Simulation summary

formula & symmetry & theory & net magnetization [μ_B/atom] \\
\hline
NiCs2Cl5 & P4/mmm & r2SCAN & 0.0 \\
Co2Ni2Cu3 & Imm2 & r2SCAN & 0.7 \\